formula & symmetry & theory & formation energy per atom [eV atom⁻¹] \\
\hline
MgY$_{2}$Ag & P4/mmm, no. 123 & PET-MAD-S 1.6 (machine-learned potential) & -0.22 \\